{"formula": "tetragonal Ni2Ru4Sc5Hf", "sg": "I4/mmm", "xc": "HSE06 hybrid DFT", "density of states within about 0.4 eV of the Fermi energy [states/eV per atom]": 0.313, "ΔH_mix relative to Sc3Ru2Ni (P4/mmm) and Hf3Ru2Ni (P4/mmm) [meV/atom]": -52.28}